crystal & space group & case & functional & remark & result \\
\hline
the reaction (Cp)* → CHCHCHCHCH* on Ni/Si-terminated NiSi(111) & - & - & RPBE//rev-vdW-DF2 & not checked against measurements & reaction energy (each species adsorbed separately) 0.47 eV \\
initially clean Ge(100)-p(2×2) with buckled dimers after adsorption of 1.6 Cl atoms per nm² & - & simulation cell with a 1.28 nm² cross-section parallel to the surface & r²SCAN+rVV10 & from a provisional projection & mean Cl-Ge ICOHP (added Cl bonded to 1 Ge) -6.15 eV; mean Cl-Ge bond order ICOBI (added Cl bonded to 1 Ge) 0.87 \\
Si(100)(2×1)-H, one H atop each dimer atom & - & etch step (*O)2(*SiH)SiF + HF(g) + H2O(g) → (*O)2SiF2 + *SiH2 + H2O(g) (HF breaking the Si-Si dimer bond, with H2O as the proton's relay; O inserted in two of its back bonds), simulation cell with a 1.18 nm² cross-section parallel to the surface & ωB97M-V//r²SCAN+rVV10 & not checked against measurements & co-adsorption energy of both molecules before reaction (negative if bound) -0.80 eV; reaction energy (from the separated reactants to the separated products) -2.02 eV; reaction energy (from the separated reactants to the adsorbed products, before desorption) -2.26 eV; desorption energy of the gaseous product 0.24 eV \\
a-In–Ga–Zn–O with cation ratio In:Ga:Zn = 1:4:1 & - & In atom (neighbours O at 2.04, 2.11, 2.15, 2.18 and 2.22 Å; nearest metal Ga at 2.94 Å; 4.61 Å from the defect) at an O vacancy (charge +1; the missing O was bonded to 1 In and 2 Ga; nearest metals Ga at 1.7 Å, In at 2.2 Å, Ga at 2.7 Å, In at 3.4 Å and Ga at 3.4 Å) & HSE06 on r²SCAN geometries & not checked against measurements; a learned potential made the glass; this method's Ga and In couplings were 30 to 70% too small in two measured radicals; the isotropic part lacks core polarization; this form is never the stable one in HSE06 & isotropic ¹¹⁵In hyperfine coupling 219 MHz; principal ¹¹⁵In hyperfine value (smallest in size) 212 MHz; principal ¹¹⁵In hyperfine value (middle in size) 213 MHz; principal ¹¹⁵In hyperfine value (largest in size) 233 MHz \\
the gas-phase reaction CoCp(CO)2 + C6H5OH → Co(OC6H5)(CO)2 + CpH & - & second reactant: a molecular model of a phenolic hydroxyl; surface modeled: an oxidised carbon mask, or a resist & ωB97X-D3(BJ) & - & Co-C distance (reacting bond in the first reactant) 2.06 Å; Co-C Mayer bond order (reacting bond in the first reactant) 2.08; Hirshfeld charge on the Co in the first reactant 0.00 e; H-O distance (reacting bond in the second reactant) 0.96 Å; H-O Mayer bond order (reacting bond in the second reactant) 0.96 \\
ZnF2(110) carrying one additional ZnF2 formula unit & - & reaction Zn* + 2 F* + 2 Sn(acac)2(g) → Zn(acac)2(g) + 2 SnF(acac)(g) at the added Zn atom (originally bonded to 5 F), simulation cell with a 1.65 nm² cross-section parallel to the surface & HSE06-D3(BJ)//r²SCAN+rVV10 & r2SCAN+rVV10 missed its lab check on which materials etch & overall reaction energy per atom removed 0.60 eV \\
clean Ru(0001) & - & ordered monolayer of the thiol C12H26S (R-SH → RS* + ½ H2, R = dodecyl), molecules packed at 3.97 per nm², 1 to a cell & BEEF-vdW on rev-vdW-DF2 geometries & not checked against measurements & reaction energy per molecule (from the uncoated surface and the gas, negative if favourable) -2.48 eV; work function of the uncoated surface 5.23 eV \\
clean Mo(110) & - & reaction Mo(CO)6 → Mo(CO)5* + CO* at a full inhibitor layer of butanal (bound by butanal → C4H7O* + ½ H2; 5.9 per nm²), cell footprint 1.54 nm² & r²SCAN+rVV10 & not checked against measurements; from a constrained structure, not a true saddle & transition-state energy (relative to the separated reactants) 4.35 eV; activation barrier (from the adsorbed state) 4.86 eV; shift of the transition-state energy by the inhibitor (inhibited less uninhibited surface, each at its best site) 9.67 eV \\
(001) facet of SnF4 & - & reaction Sn(py)* + 4 F* → Sn vacancy + SnF4(py)(g) (py = pyridine) at a top Sn atom (originally bonded to 6 F), simulation cell with a 1.65 nm² cross-section parallel to the surface & ωB97M-V//r²SCAN+rVV10 & not checked against measurements & desorption energy of the etch product 4.79 eV \\
the gas-phase dissociation GaMe2Ph → GaMePh + CH3 & - & - & ωB97M-V//ωB97X-D3(BJ) & not checked against measurements & bond dissociation energy at 0 K 3.30 eV \\
monoclinic HfO2 & P21/c & interstitial Pd & HSE06 hybrid DFT & this charge state isn't settled & distance from the Pd atom to its nearest neighbour, O (charge +3) 1.96 Å; distance from the Pd atom to its nearest neighbour, O (charge +2) 1.98 Å; distance from the Pd atom to its nearest neighbour, O (charge +1) 2.10 Å; distance from the Pd atom to its nearest neighbour, O (charge 0) 2.07 Å; distance from the Pd atom to its nearest neighbour, O (charge -2) 2.13 Å \\
one Ir atom on free-standing pristine monolayer h-BN, at 2% biaxial tension & - & where it lands, in a periodic sheet of 72 atoms & r²SCAN+rVV10 & - & highest filled level relative to the vacuum (on the atom's side) -4.98 eV; lowest empty level relative to the vacuum (on the atom's side) -3.25 eV \\
fcc Cu(111) / fluorite AuAl2(110) junction & - & stack order bottom → top, 14:3 coincidence-lattice match, strained by at most 1.5%, twist angle 4° between consecutive crystals' close-packed rows & r2SCAN meta-GGA & this method missed its lab check; an idealized interface & work of adhesion (between the lower Cu and the upper AuAl2) 2.52 J/m² \\
surface reaction SiH2Br2(a) → SiHBr2(a) + H(a) on the Si termination of hexagonal MoSi2(10-11) & - & - & optB88-vdW//rev-vdW-DF2 & the same calculation in rev-vdW-DF2 missed its lab check; the saddle is mainly another motion than the bond's breaking; further bonds break past the saddle & activation barrier from the adsorbed reactant 0.27 eV; energy of the transition state relative to the gas-phase reactant -0.31 eV \\
polar orthorhombic (Pca21) HfO2 with Y on 12.5% of the cation sites and compensating vacancies on 3.12% of the O sites & - & (111) film at 0% biaxial strain, one quasi-random Hf28Y4O62 cell & r2SCAN meta-GGA & not checked against measurements & calculated band gap (counting any defect levels) 4.33 eV \\
CNH2 adsorbed on Si-terminated C54-TiSi2(111) & - & - & RPBE//rev-vdW-DF2 & the same calculation in rev-vdW-DF2 missed its lab check & formation energy (against CH4(g), NH3(g) and H2(g)) 2.55 eV \\
a-In–Ga–Zn–O with cation ratio In:Ga:Zn = 1:2:1 & - & In atom (bonded to 5 O; 3.73 Å from the defect) at an O vacancy (charge 0; the missing O was bonded to 2 Ga and 1 Zn; nearest metals Ga at 1.5 Å, Ga at 1.6 Å, Zn at 2.1 Å, Zn at 3.4 Å and Ga at 3.5 Å) & r2SCAN meta-GGA & not checked against measurements; a learned potential made the glass; with the core hole its sign may differ & initial-state In 1s binding-energy shift (relative to its element's mean in the defect-free film) 0.02 eV; initial-state In 1s binding-energy shift (relative to the same atom without the defect) 0.06 eV \\
Ta(CH3)3Cl2* + Al(CH3)2* → Ta(CH3)3Cl* + Al(CH3)2Cl* on Al3Ta(110) (Al termination) & - & - & rev-vdW-DF2 & this method missed its lab check; an adsorbed state has a lower form, perhaps behind a barrier; only an estimate, as no saddle converged & activation barrier from the separately adsorbed reactants 0.41 eV \\
amorphous InGaZnO4 of low density (5.24 g/cm³) & - & O atom (bonded to 2 In and 1 Zn; 2.90 Å from the defect) at an O vacancy holding one H (charge -1; as H on metal; the missing O was bonded to 2 In and 2 Zn; nearest metals In at 1.7 Å, Zn at 1.8 Å, In at 2.1 Å, Zn at 2.3 Å and Ga at 3.4 Å) & r2SCAN meta-GGA & such values missed their lab check; a learned potential made the glass; it may ionize in a larger cell; metals trap two of the electrons, and in HSE06 such forms are almost never as stable as charge +1 & quadrupole coupling C_Q of ¹⁷O 5.84 MHz; field-gradient asymmetry η 0.04 \\
amorphous SiO2 with 4.1 OH/nm² & - & reaction O-H* + Ta(NtBu)(NMe2)3 → O-Ta(NtBu)(NMe2)2* + HNMe2 (Ta(NtBu)(NMe2)3 = (tert-butylimido)tris(dimethylamido)tantalum), cell footprint 1.45 nm² & ωB97M-V//r²SCAN+rVV10 & not checked against measurements; one patch of a glass that a learned potential made; the slab has a lower form & reaction energy (from the separated reactants to the adsorbed products) -2.23 eV; reaction energy (from the separated reactants to the separated products) -1.43 eV; reaction energy (from the separated reactants to the separated products, with the surface annealed) -1.52 eV; desorption energy of the gaseous product 0.80 eV \\
reaction Al(CH3CH(CH2)CH3)2(acac)* → Al(CH3CH(CH2)CH3)(acac)* + CH3CH(CH2)CH3* on Al-terminated RuAl(100) & - & acac: acetylacetonate & harmonic transition-state theory on r²SCAN+rVV10//rev-vdW-DF2 & the same calculation in rev-vdW-DF2 missed its lab check on barriers & log10 of the forward rate constant in s⁻¹ (200 °C) 3.7; log10 of the forward rate constant in s⁻¹ (300 °C) 5.2; log10 of the forward rate constant in s⁻¹ (400 °C) 6.3; log10 of the backward rate constant in s⁻¹ (300 °C, per site at unit coverages) 3.8; log10 of the reaction probability per collision from the gas (300 °C) 0.0 \\
Bi-doped 3C-SiC (F-43m) with 3.7% of the Si sites substituted (1.8×10²¹ cm⁻³) & - & neutral dopants on a regular lattice, r2SCAN cell of the dopant-free crystal, SOC off & r2SCAN meta-GGA & not checked against measurements & dopant scattering potential for electrons (rms matrix element times cell volume, between states 0.96 Å⁻¹ apart and 0.89 eV from the band edge) 2 eV Å³ \\
HfO2 + 9.38 at.% Ca (cation basis), orthorhombic Pbca, antipolar, with 4.69% of O sites empty to balance the dopant charge & - & fully relaxed, single Hf29Ca3O61 SQS & HSE06 on r²SCAN+rVV10 geometries & not checked against measurements; the polar phase is strongly distorted; a more distorted form of the stress-free polar phase is lower & highest filled level relative to the polar Pca21 phase's (aligned at the anions) -0.08 eV; lowest empty level relative to the polar Pca21 phase's (aligned at the anions) 0.05 eV \\
combined attack of HF and H3O⁺ on a Si(OH)3-OSi(OH)3 cluster representing SiO2 with Si–O bond rupture in aqueous medium & - & 3 additional explicit water molecules, 1 M preassociated etchant, associative pathway & LC-ωPBE-D3(BJ)/SMD//B3LYP-D4 & this method missed its lab check & Gibbs energy barrier at 25 °C (largest rise from the reactants or any minimum reached first) 63.3 kJ/mol; log10 of the Eyring rate per bond in s⁻¹ (25 °C, 1 mol/L of preassociated etchant) 1.7 \\